Ir$_{7}$CoFe$_{4}$ in Cmmm, no. 65 was studied in BEEF-vdW (remark: not the ground state), where its density of states within about 0.4 eV of the Fermi energy equals 1.220 states/eV per atom, its spin polarization near the Fermi level equals -0.01 % and its largest local magnetic moment (spin contribution) equals 2.219 μB.
Hg3ZnSe2Te2 in P3m1 was studied in Stillinger-Weber (force field), where its K$_{0}$ equals 50 GPa.
Within rVV10, CoFeSi in Pnma, no. 62 is found to have a density of states within about 0.4 eV of the Fermi energy of 1.002 states/eV per atom, a spin polarization near the Fermi level of -38.82 % and a largest local magnetic moment (spin contribution) of 1.809 μB.
PtZrSi$_{2}$ in Cmcm, no. 63 was studied in HSE, where its density of states within about 0.4 eV of the Fermi energy equals 0.186 states/eV per atom.
Within r²SCAN, Pt$_{2}$YGe in P6$_{3}$/mmc, no. 194 is found to have a density ρ of 12.29 g/cm³, a mean NN distance of 2.697 Å, a unit-cell edge length a of 4.342 Å, a c of 9.126 Å and a Ge–neighbour distance averaged over the 6 closest atoms of 2.618 Å.
Within r²SCAN, CdAt$_{2}$ in I$\bar{4}$2d, no. 122 is found to have an atomic volume of 46.5 Å^3/atom.
AlCu in Pm$\bar{3}$m, no. 221 was studied in LDA (remark: doubtful: it includes the strain energy of another functional's geometry), where its ΔH$_{f}$ equals -0.17 eV per atom. As measured, AlCu (η2, C2/m) has a formation enthalpy of -39.9 kJ/mol.
Within AM05, CuCo$_{2}$ in I4/mmm, no. 139 is found to have a theoretical VBM–CBM gap of 0.00 eV.